DFT results

When GdTmCu₂O₄ (gadolinium thulium copper oxide) (P3̄m1) is calculated with r2SCAN meta-GGA, the total magnetization excluding the 4f moments of thulium is 0.00 μB per formula unit.